| formula | space group | case | theory | result |
|---|---|---|---|---|
| NiAl7 | P-6m2, no. 187 | - | PBEsol | lattice parameter a 2.832 Å; unit cell dimension c 17.59 Å; calculated density 3.365 g/cm3; average nearest-neighbour interatomic distance 2.685 Å |
| Ba2TiSnO6 | P4/mmm, no. 123 | biaxial ε_∥ = +2.4%, (001) plane | PBEsol | lattice parameter a 4.157 Å; unit cell dimension c 7.969 Å; calculated density 6.478 g/cm3; average nearest-neighbour interatomic distance 2.182 Å; shortest center-to-vertex distance in the O coordination polyhedron 1.922 Å; longest O–neighbour distance in the first coordination sphere 2.079 Å |
| ordered W0.5Mo0.5S1.5Se0.5 | P3m1, no. 156 | biaxial ε_∥ = +2.4%, (0001) plane | r2SCAN+D3(BJ) | lattice parameter a 3.276 Å; unit cell dimension c 12.42 Å; calculated density 6.542 g/cm3; average nearest-neighbour interatomic distance 2.443 Å; shortest center-to-vertex distance in the S coordination polyhedron 2.418 Å; longest S–neighbour distance in the first coordination sphere 2.431 Å |
| In2GaAlSb4 | P3m1 | - | PBEsol | lattice parameter a 4.463 Å; unit cell dimension c 14.70 Å; calculated density 5.325 g/cm3; average nearest-neighbour interatomic distance 2.715 Å; shortest center-to-vertex distance in the Ga coordination polyhedron 2.657 Å; longest Ga–neighbour distance in the first coordination sphere 2.706 Å |